Formula, Space group, System, Theory, Remark, Result, measured
Ba2CuP2O8, -, "thin (001)-oriented layer, ≈13-Å-thick layer", PBEsol+DMFT, not the ground state, long-time d-shell moment in the paramagnet (maximum over sites) 0.855 Bohr magnetons; maximum instantaneous local moment of a d shell 0.937 Bohr magnetons, -
Cd2HgS3, "P63mc, No. 186", -, r²SCAN, -, lattice constant a 4.176 Å; lattice parameter c 20.36 Å, -
Ti2IrGe2, C2/m, -, PET-OMat-S (machine-learned potential), -, B_0 145 GPa, -
stannite Cu2CdSnS4, I-42m, "Ge substituting for S, 1 in 16", r²SCAN, -, substitutional energy 2.59 eV, -
Rb2CaCdF6, Fm-3m, "neutral Ca interstitial, 40-atom cell", DFT-LDA, -, net spin magnetisation per cell 0.000 Bohr magnetons; highest spin magnetic moment among all atomic sites 0.000 Bohr magnetons, -
Sc6Ge2PTe3, C2/m, "neutral Sc vacancy (site 1 of 2), 36-atom cell, from the pure elements", HSE, doubtful: it includes the strain energy of another functional's geometry, energy of formation 3.53 eV, -
Ba3Au, "Cmcm, No. 63", -, r2SCAN+rVV10, -, formation enthalpy -0.38 eV atom⁻¹, -
KPdH, "Cmcm, No. 63", "(100) facet, film thickness 5.4 Å", vdW-DF2, -, ionization potential 3.26 eV, -
MgInVCl6, "P312, No. 149", -, GGA-PBEsol, -, DOS within ~0.2 eV of E_F 0.703 states/eV per atom; spin polarisation in the vicinity of the Fermi level 100 %; polycrystalline shear modulus in the Voigt-Reuss-Hill approximation 9.44 GPa; modulus of elasticity (Hill average) 24.36 GPa; C11 47.04 GPa; C12 20.29 GPa, -
ScZr2Zn5, I4/mmm, "(100) surface, 6.6 Å film", GGA-PBEsol, -, E_vac − E_F 4.05 eV, -
BaMgAg, "P4/nmm, No. 129", "(100) facet, film thickness 7.0 Å", HSE, -, E_vac − E_F 2.72 eV, -
InSb, "P3m1, No. 156", "Se(In) center, sublattice concentration 1/18", CAM-B3LYP, doubtful, calculated width of the largest electronic gap close to E_F 1.824 eV; calculated energy gap between occupied and unoccupied states 1.824 eV, "undoped InSb (cubic, F-43m): band gap 0.18 eV (300 K)"
In2AlN2As, Imm2, "(100) surface, 3.7 Å film", GGA-PBEsol, -, electron affinity (EA) 3.54 eV, -
Ag2HgGeS3Te, Cm, "(010) surface, 8.0 Å film", r2SCAN+D3(BJ), -, electron affinity (EA) 4.24 eV, -
ordered Sr0.5Ca0.5N2, "C2, No. 5", -, GGA-PBEsol, -, B_0 70 GPa, -
hexagonal WSi2, -, "Zr(W) center, 16.7% Zr doping", MS0, -, calculated energy gap between occupied and unoccupied states 0.000 eV, -
Bi2Si2O7, "C2/m, No. 12", "(110) facet, film thickness 5.6 Å", SevenNet-0+D3(BJ) (machine-learned potential), -, specific surface energy 0.85 J m-2, -
W2B, I4/mcm, "Re substituting for W, 1 in 16", optB88-vdW, -, DOS within ~0.4 eV of E_F 0.554 states/eV per atom, -
Mg2CdS2Se, "Cmc21, No. 36", "Au(Mg) center, sublattice concentration 1/12", mBJ, -, net spin magnetisation per cell 1 Bohr magnetons; highest spin magnetic moment among all atomic sites 0.297 Bohr magnetons, -
La3NiAl5, "P-62m, No. 189", "Sn(Al) center (6-fold site), 20% Sn doping", HSE, -, DOS within ~0.4 eV of E_F 0.418 states/eV per atom, -
Ag2ZnSnS2Te2, "Fmm2, No. 42", -, HSE, -, calculated width of the largest electronic gap close to E_F 0.276 eV; calculated energy gap between occupied and unoccupied states 0.276 eV, -
RbFeO6I, P312, "neutral O interstitial, 27-atom cell", GGA-PBEsol, -, net spin magnetisation per cell 8 Bohr magnetons; highest spin magnetic moment among all atomic sites 1.701 Bohr magnetons, -
AgRu, "R-3m, No. 166", "(11-20) facet, film thickness 9.5 Å", vdW-DF3-opt1, doubtful: it includes the strain energy of another functional's geometry, specific surface energy 1.87 J m-2, -
Ba2AgAuAs2, "P-6m2, No. 187", "neutral V(Au) center, vs. pure elements, 24 atoms/cell", DFT-LDA, doubtful: it includes the strain energy of another functional's geometry, energy of formation 1.09 eV, -
LaBiO2Se, "P21/m, No. 11", -, SevenNet-0 (machine-learned potential), -, polycrystalline shear modulus in the Voigt-Reuss-Hill approximation 23.57 GPa; modulus of elasticity (Hill average) 63.05 GPa; Poisson's ratio (Hill) 0.337; v_L (polycrystal) 3.660 km s⁻¹; transverse acoustic velocity v_T in polycrystalline form 1.814 km s⁻¹; Debye characteristic temperature from elastic data 218.8 K, -
Hg3SSeTe, "Imm2, No. 44", "As(S) center, sublattice concentration 1/5", vdW-DF-C09, -, calculated energy gap between occupied and unoccupied states 0.000 eV, -
AlAsO4, Cmmm, "(100) surface, 9.0 Å film", HSE12, doubtful: it includes the strain energy of another functional's geometry, specific surface energy 2.90 J m-2, -
Co2NiAgAl4, "Cmmm, No. 65", "neutral Ag(Al) center, cell size N_atoms = 32", r²SCAN, doubtful: the result may have an error that comes from the set-up or the analysis, mean outward NN displacement Δr around the defect 0.058 Å, -
Mg3In2Ga, "Cmmm, No. 65", "(010) facet, film thickness 6.8 Å", HSEsol, -, DOS within ~0.2 eV of E_F 0.460 states/eV per atom, -
B2 MnPd, -, -, r2SCAN+rVV10, -, DOS within ~0.4 eV of E_F 0.474 states/eV per atom; highest spin magnetic moment among all atomic sites 4.260 Bohr magnetons, "MnPd (P4/mmm): ordered moment 4.4 μB (for Mn, neutron diffraction)"
Ca2MnO3, "P-3m1, No. 164", -, r²SCAN, -, lattice constant a 3.323 Å; lattice parameter c 8.030 Å, -
GaAl2As2Sb, "Imm2, No. 44", "(010) facet, film thickness 18.5 Å", PET-OMat-S (machine-learned potential), -, specific surface energy 0.71 J m-2, -